Formula, System, Theory, Remark, Result
amorphous In-Ga-O with In:Ga = 2:1, "In atom (bonded to 5 O at 2.11 to 2.28 Å), pristine structure from quench run 4", LAK on r²SCAN geometries, "such values missed their lab check, which had only other elements; a learned potential made the glass", quadrupole coupling C_Q of ¹¹⁵In 201 MHz
amorphous In-Ga-Zn oxide (In:Ga:Zn = 1:4:1), "In atom (with a share of the trapped electrons; neighbours O at 2.22, 2.31, 2.32 and 2.45 Å; nearest metal In at 2.84 Å; 3.53 Å from the defect) at interstitial H (charge -1; as a hydroxyl; nearest metals Zn at 2.7 Å, In at 2.7 Å, In at 3.1 Å, Zn at 3.2 Å and Ga at 3.3 Å)", LAK on r²SCAN geometries, "such values missed their lab check, which had only other elements; a learned potential made the glass; metals trap two of the electrons, and in HSE06 such forms are almost never as stable as charge +1", quadrupole coupling C_Q of ¹¹⁵In -339 MHz; field-gradient asymmetry η 0.52
"amorphous multicomponent oxide with In, Ga and Zn cations in a mole ratio of 1:3:6", "In atom (bonded to 5 O and 1 H; to 6 O without the defect; 1.94 Å from the defect) at an O vacancy holding one H (charge -1; as H on metal; the missing O was bonded to 1 In, 1 Ga and 2 Zn; nearest metals Zn at 1.6 Å, Zn at 1.8 Å, Ga at 2.2 Å, In at 2.3 Å and Zn at 2.6 Å)", r2SCAN meta-GGA, "such values missed their lab check, which had only other elements; a learned potential made the glass; it may ionize in a larger cell; metals trap two of the electrons, and in HSE06 such forms are almost never as stable as charge +1", quadrupole coupling C_Q of ¹¹⁵In 275 MHz; field-gradient asymmetry η 0.54
amorphous In2O3, "In atom (bonded to 5 O at 2.07 to 2.38 Å), defect-free, quenched sample 5", r²SCAN with semicore states, "such values missed their lab check, which had only other elements; a learned potential made the glass", quadrupole coupling C_Q of ¹¹⁵In 314 MHz
amorphous In-Zn-O with In:Zn = 2:1, "In atom (bonded to 5 O; 3.50 Å from the defect) at an O vacancy holding two H (charge 0; as two H on metals; the missing O was bonded to 4 In; nearest metals In at 2.1 Å, In at 2.3 Å, In at 2.4 Å, In at 2.8 Å and Zn at 3.7 Å)", LAK on r²SCAN geometries, "such values missed their lab check, which had only other elements; a learned potential made the glass", quadrupole coupling C_Q of ¹¹⁵In 141 MHz
amorphous In-Zn oxide (In:Zn = 5:1), "In atom (bonded to 6 O at 2.06 to 2.61 Å), defect-free, quenched sample 5", r²SCAN with semicore states, "such values missed their lab check, which had only other elements; a learned potential made the glass", quadrupole coupling C_Q of ¹¹⁵In 360 MHz
amorphous In-Ga-O with In:Ga = 1:5, "In atom (bonded to 6 O; 3.82 Å from the defect) at an O vacancy holding one H (charge -1; as H on metal; the missing O was bonded to 1 In and 2 Ga; nearest metals Ga at 1.7 Å, In at 1.9 Å, Ga at 2.1 Å, Ga at 3.1 Å and Ga at 3.6 Å)", HSE06 on r²SCAN geometries, "such values missed their lab check, which had only other elements; a learned potential made the glass; metals trap two of the electrons, and in HSE06 such forms are almost never as stable as charge +1; the sign means little, as η is near 1", quadrupole coupling C_Q of ¹¹⁵In -197 MHz
amorphous In-Ga oxide (In:Ga = 3:1), "In atom (neighbours O at 2.07, 2.11, 2.16 and 2.20 Å; H at 1.79 Å; nearest metal In at 3.36 Å; 1.79 Å from the defect) at interstitial H (charge -1; as H on metal; nearest metals In at 1.8 Å, In at 1.9 Å, In at 3.0 Å, In at 3.1 Å and In at 3.1 Å)", r2SCAN meta-GGA, "such values missed their lab check, which had only other elements; a learned potential made the glass; usually not the lowest form at this charge", quadrupole coupling C_Q of ¹¹⁵In -133 MHz; field-gradient asymmetry η 0.72
amorphous In-Ga oxide (In:Ga = 1:1), "In atom (neighbours O at 2.06, 2.08, 2.08, 2.17 and 2.18 Å; nearest metal In at 3.27 Å; 2.61 Å from the defect) at interstitial H (charge +1; as a hydroxyl; nearest metals In at 2.5 Å, In at 2.6 Å, In at 2.7 Å, Ga at 2.8 Å and Ga at 2.8 Å)", r2SCAN meta-GGA, "such values missed their lab check, which had only other elements; a learned potential made the glass; includes a lasting rearrangement of the glass", quadrupole coupling C_Q of ¹¹⁵In 178 MHz; field-gradient asymmetry η 0.46
amorphous In-Zn-O with In:Zn = 1:1, "In atom (bonded to 4 O; 3.74 Å from the defect) at an O vacancy (charge 0; the missing O was bonded to 3 In and 1 Zn; nearest metals Zn at 1.6 Å, In at 2.0 Å, In at 2.0 Å, In at 2.9 Å and In at 3.1 Å)", r2SCAN meta-GGA, "such values missed their lab check, which had only other elements; a learned potential made the glass", quadrupole coupling C_Q of ¹¹⁵In 248 MHz; field-gradient asymmetry η 0.19
"amorphous multicomponent oxide with In, Ga and Zn cations in a mole ratio of 2:1:3", "In atom (bonded to 5 O at 2.02 to 2.20 Å), pristine structure from quench run 5", LAK on r²SCAN geometries, "such values missed their lab check, which had only other elements; a learned potential made the glass", quadrupole coupling C_Q of ¹¹⁵In -120 MHz
"amorphous multicomponent oxide with In, Ga and Zn cations in a mole ratio of 5:1:3", "In atom (bonded to 6 O; 3.92 Å from the defect) at an O vacancy holding two H (charge 0; as two H on metals; the missing O was bonded to 2 In and 2 Zn; nearest metals In at 2.1 Å, Zn at 2.3 Å, In at 2.4 Å, Zn at 2.6 Å and Zn at 3.7 Å)", HSE06 on r²SCAN geometries, "such values missed their lab check, which had only other elements; a learned potential made the glass", quadrupole coupling C_Q of ¹¹⁵In 120 MHz
"amorphous multicomponent oxide with In, Ga and Zn cations in a mole ratio of 3:2:1", "In atom (bonded to 6 O at 2.09 to 2.23 Å), pristine structure from quench run 4", LAK on r²SCAN geometries, "such values missed their lab check, which had only other elements; a learned potential made the glass", quadrupole coupling C_Q of ¹¹⁵In -176 MHz
amorphous In-Ga-Zn oxide (In:Ga:Zn = 1:2:1), "In atom (bonded to 5 O and 1 H; to 5 O without the defect; 2.08 Å from the defect) at interstitial H (charge -1; as H on metal; nearest metals Ga at 1.6 Å, In at 2.1 Å, Zn at 2.9 Å, Zn at 3.4 Å and Zn at 3.4 Å)", r2SCAN meta-GGA, "such values missed their lab check, which had only other elements; a learned potential made the glass; usually not the lowest form at this charge; includes a lasting rearrangement of the glass", quadrupole coupling C_Q of ¹¹⁵In -315 MHz; field-gradient asymmetry η 0.06
amorphous In-Ga oxide (In:Ga = 1:2), "In atom (bonded to 6 O; 3.82 Å from the defect) at an O vacancy (charge 0; the missing O was bonded to 1 In and 2 Ga; nearest metals In at 1.7 Å, Ga at 1.8 Å, Ga at 2.8 Å, Ga at 3.1 Å and In at 3.3 Å)", LAK on r²SCAN geometries, "such values missed their lab check, which had only other elements; a learned potential made the glass; includes a lasting rearrangement of the glass", quadrupole coupling C_Q of ¹¹⁵In -300 MHz
"amorphous multicomponent oxide with In, Ga and Zn cations in a mole ratio of 2:3:1", "In atom (bonded to 5 O; to 6 O without the defect; 2.36 Å from the defect) at an O vacancy holding one H (charge -1; as H on metal; the missing O was bonded to 2 In and 1 Ga; nearest metals In at 1.6 Å, Ga at 2.4 Å, In at 2.4 Å, Ga at 2.8 Å and Zn at 3.1 Å)", r2SCAN meta-GGA, "such values missed their lab check, which had only other elements; a learned potential made the glass; metals trap two of the electrons, and in HSE06 such forms are almost never as stable as charge +1", quadrupole coupling C_Q of ¹¹⁵In 208 MHz; field-gradient asymmetry η 0.56
"amorphous multicomponent oxide with In, Ga and Zn cations in a mole ratio of 3:1:1", "In atom (bonded to 5 O at 2.08 to 2.28 Å), pristine structure from quench run 8", r²SCAN with semicore states, "such values missed their lab check, which had only other elements; a learned potential made the glass", quadrupole coupling C_Q of ¹¹⁵In 222 MHz
"amorphous multicomponent oxide with In, Ga and Zn cations in a mole ratio of 10:1:1", "In atom (bonded to 4 O at 2.03 to 2.12 Å), pristine structure from quench run 6", LAK on r²SCAN geometries, "such values missed their lab check, which had only other elements; a learned potential made the glass", quadrupole coupling C_Q of ¹¹⁵In -229 MHz
amorphous In-Zn oxide (In:Zn = 1:2), "In atom (with a share of the trapped electrons; neighbours O at 2.08, 2.19 and 2.26 Å; nearest metal Zn at 2.62 Å; 3.16 Å from the defect) at interstitial H (charge -1; as a hydroxyl; nearest metals Zn at 2.4 Å, Zn at 2.5 Å, Zn at 2.5 Å, Zn at 2.5 Å and In at 3.1 Å)", HSE06 on r²SCAN geometries, "such values missed their lab check, which had only other elements; a learned potential made the glass; it may ionize in a larger cell; metals trap two of the electrons, and in HSE06 such forms are almost never as stable as charge +1; includes a lasting rearrangement of the glass", quadrupole coupling C_Q of ¹¹⁵In -464 MHz; field-gradient asymmetry η 0.44
"amorphous multicomponent oxide with In, Ga and Zn cations in a mole ratio of 3:1:2", "In atom (bonded to 4 O; to 5 O without the defect; 2.27 Å from the defect) at an O vacancy (charge 0; the missing O was bonded to 3 In; nearest metals In at 1.9 Å, In at 1.9 Å, In at 2.3 Å, Zn at 3.5 Å and Zn at 3.5 Å)", r2SCAN meta-GGA, "such values missed their lab check, which had only other elements; a learned potential made the glass", quadrupole coupling C_Q of ¹¹⁵In -167 MHz; field-gradient asymmetry η 0.65
amorphous In-Ga-Zn oxide (In:Ga:Zn = 2:1:1), "In atom (bonded to 7 O; 2.95 Å from the defect) at interstitial H (charge -1; as a hydroxyl; nearest metals Ga at 2.2 Å, Zn at 2.3 Å, In at 2.4 Å, In at 3.0 Å and In at 3.0 Å)", LAK on r²SCAN geometries, "such values missed their lab check, which had only other elements; a learned potential made the glass; it may ionize in a larger cell; metals trap two of the electrons, and in HSE06 such forms are almost never as stable as charge +1", quadrupole coupling C_Q of ¹¹⁵In -318 MHz
amorphous In-Zn-O with In:Zn = 1:3, "In atom (bonded to 5 O at 2.04 to 2.21 Å), pristine structure from quench run 5", LAK on r²SCAN geometries, "such values missed their lab check, which had only other elements; a learned potential made the glass; the sign means little, as η is near 1", quadrupole coupling C_Q of ¹¹⁵In 292 MHz
"amorphous multicomponent oxide with In, Ga and Zn cations in a mole ratio of 5:1:6", "In atom (bonded to 5 O; 3.63 Å from the defect) at an O vacancy holding two H (charge 0; as two H on metals; the missing O was bonded to 1 In and 2 Zn; nearest metals Zn at 1.9 Å, In at 2.1 Å, Zn at 2.1 Å, Zn at 2.8 Å and Zn at 3.0 Å)", r2SCAN meta-GGA, "such values missed their lab check, which had only other elements; a learned potential made the glass; includes a lasting rearrangement of the glass", quadrupole coupling C_Q of ¹¹⁵In 282 MHz; field-gradient asymmetry η 0.25
amorphous In-Ga-Zn oxide (In:Ga:Zn = 1:3:2), "In atom (neighbours O at 2.12, 2.13, 2.14, 2.22, 2.26 and 2.27 Å; nearest metal Zn at 2.98 Å; 3.53 Å from the defect) at an O vacancy (charge +2; the missing O was bonded to 2 Ga; nearest metals Ga at 1.6 Å, Ga at 2.7 Å, Zn at 2.8 Å, Ga at 3.1 Å and In at 3.5 Å)", LAK on r²SCAN geometries, "such values missed their lab check, which had only other elements; a learned potential made the glass; includes a lasting rearrangement of the glass", quadrupole coupling C_Q of ¹¹⁵In 140 MHz; field-gradient asymmetry η 0.70